First-principles data

crystal & functional & dTS(ad–Cu), shortest, lowest-barrier hop [Å] & Δz from the clean surface's topmost atom, at the saddle point of the hop with the lowest activation energy [Å] & QTAIM (Bader) charge at the saddle point of the lowest-barrier hop [e] & magnitude of the Hirshfeld atomic spin population N↑ − N↓ of the adatom at the easiest hop's saddle point [μB] \\
\hline
a single Al adatom on Cu(111) under 3% of biaxial compression & r²SCAN+rVV10 & 2.36 & 1.90 & 0.88 & 0.00 \\